Computed values

HISS gives missing O atom near the interface of a HfO₂ film on GaN(0001) (0.8 Å into the amorphous HfO2 from interface 1, the Ga face, (0001), of GaN against HfO2) (remark: one site in one model; includes a wider rearrangement of the stack; a lower structure may be missing; the same calculation in HSE06 missed its lab check) an ε(+2/0) − E_VBM, GaN of 2.43 eV.
hybrid DFT (HSE06) gives an N vacancy with added H near the interface of Si₃N₄ on the polar faces of GaN (6.0 Å into the GaN from interface 2, the N face, (000-1), of GaN against Si3N4) (remark: one site in one model; a metastable level; this method missed its lab check) an ε(+1/0) − E_VBM, GaN of 1.97 eV.
hybrid DFT (HSE06) predicts that V_Ga near the Al₂O₃/GaN(0001) interface (0.8 Å into the GaN from interface 1, the Ga face, (0001), of GaN against Al2O3) (remark: one site in one model; a metastable level; the defect moves or rebonds away from this site; includes a wider rearrangement of the stack; a broken-symmetry spin state; this method missed its lab check) has an ε(+1/0) − E_VBM, GaN of 1.92 eV.
hybrid DFT (HSE06) gives an O vacancy near the interface of SiO2 on GaN(1-100) (1.5 Å into the amorphous SiO2 from interface 1, at a site bonded to 2 Si) (remark: one site in one model; the defect moves or rebonds away from this site; this method missed its lab check) an ε(+2/0) − E_VBM, GaN of 2.64 eV, a trap level (+2/0) below EC of GaN of 0.58 eV, a defect level (+2/0) above EV of a-SiO₂ of 3.58 eV and a separation between the amorphous SiO₂ conduction-band edge and the +2/0 trap level, EC − Et of 3.90 eV.
hybrid DFT (HSE06) gives an interfacial N dangling bond backed by three Ga, with F added, in Al₂SiO₅/GaN(0001) (1.2 Å into the GaN from interface 2, the N face, (000-1), of GaN against Al2SiO5) (remark: one site in one model; a lower structure may be missing; the passivant doesn't stay bonded at the defect; the defect moves or rebonds away from this site; its depth differs with its charge; this method missed its lab check) an ε(0/-1) − E_VBM, GaN of 0.78 eV and an ε(-1/-2) − E_VBM, GaN of 2.16 eV.
HISS predicts that gallium vacancy in the vicinity of the interface between a pseudomorphic Al₀.₂₅Ga₀.₇₅N layer and GaN(0001) (1.6 Å into the Al0.25Ga0.75N from interface 1, the Ga face, (0001), of GaN against Al0.25Ga0.75N, at a site bonded to 4 N) (remark: one site in one model; a metastable level in HSE06; a broken-symmetry spin state; the same calculation in HSE06 missed its lab check) has an ε(+1/0) − E_VBM, GaN of 1.42 eV.